r²SCAN gives the (10-11) surface of BaTa2O6 in P-31m a surface formation energy of 0.7 J m⁻².
r2SCAN+rVV10 gives SnRa₃Si₃Se(221̄) in C2/m a surface formation energy of 0.5 J m⁻².
r²SCAN gives Ag₃Ca₂SbO₆(131̄) in C2/m a surface formation energy of 0.8 J m⁻².
r²SCAN gives Be₈Zn₈Ge₁₆PN₃₁(11̄0) in P1 a surface formation energy of 1.9 J m⁻².
r2SCAN+rVV10 predicts that the (001) surface of Sb3AsS4Br3Cl in P1 has a surface formation energy of 0.2 J m⁻².
r²SCAN gives Co₄Fe₅Si(001) in Cmmm a surface formation energy of 2.5 J m⁻².
r²SCAN predicts that PdTi₇Si₁₆O₄₈(110) in P2 has a surface formation energy of 0.8 J m⁻².
r²SCAN predicts that FeSbO₄(111̄) in P2/c has a surface formation energy of 1.1 J m⁻².
r²SCAN gives SnSiO₄(100) in I4₁/amd a surface formation energy of 1.1 J m⁻².
r²SCAN gives La₃CAs(102) in Pnma a surface formation energy of 0.7 J m⁻².
r²SCAN gives Mg₉W₁₂O₂H₂S₂₄I₄Cl₁₂(0001) in P3 a surface formation energy of 0.0 J m⁻².
r²SCAN predicts that Nb₃InO₆(0001) in P6̄2m has a surface formation energy of 0.1 J m⁻².
r²SCAN gives the (211) surface of In2AsP in I-42d a surface formation energy of 0.8 J m⁻².
r²SCAN gives PtNiV(111) in Cmcm a surface formation energy of 2.3 J m⁻².
r²SCAN predicts that CoFe₃(221) in P4/mmm has a surface formation energy of 2.8 J m⁻².
r²SCAN gives Ru₅WZr₂B₂(101) in P4/mbm a surface formation energy of 3.1 J m⁻².
r²SCAN predicts that Al₂GeS(102) in I4̄2d has a surface formation energy of 0.8 J m⁻².
r²SCAN predicts that Ba₅O₄Te(113) in Cmcm has a surface formation energy of 0.3 J m⁻².
r²SCAN predicts that NiAs-type MgTe(112̄4) in P6₃/mmc has a surface formation energy of 0.4 J m⁻².
r2SCAN+rVV10 gives Ag₂Tb₅Sb(111) in Fmmm a surface formation energy of 1.1 J m⁻².
r²SCAN gives Nb₄Ca₃O₁₂F₂(711) in C2/c a surface formation energy of 0.9 J m⁻².
r²SCAN gives the (112) surface of LaCo9Ge4 in I4/mcm a surface formation energy of 1.8 J m⁻².
r2SCAN+rVV10 predicts that CdLaAsSe(010) in Pmmn has a surface formation energy of 0.7 J m⁻².
r²SCAN predicts that GaIn₃Pd₃Rh(100) in P4/nmm has a surface formation energy of 0.9 J m⁻².
r²SCAN predicts that the (011) surface of TaSiAs in Pnma has a surface formation energy of 1.6 J m⁻².
r²SCAN predicts that HgMgSi₂P₄(110) in I4̄ has a surface formation energy of 0.8 J m⁻².
r²SCAN predicts that SnScSbO₆(110) in P4₂nm has a surface formation energy of 1.3 J m⁻².
GGA-PBEsol gives ZrGaY₄S₄(310) in I4/m a surface formation energy of 0.8 J m⁻².
r2SCAN+rVV10 predicts that RhPr₃Te₄(202̄1) in P3₂ has a surface formation energy of 0.8 J m⁻².
r²SCAN gives the (061) surface of Fe3Co2B2 in Cmmm a surface formation energy of 2.5 J m⁻².
r²SCAN predicts that Ir₃Ni₂La(202̄1) in P6/mmm (spin-restricted) has a surface formation energy of 2.2 J m⁻².
r²SCAN predicts that Sn₆CrGe₆Te₁₃(001) in P1 (remark: perhaps lowered by a distortion) has a surface formation energy of 0.3 J m⁻².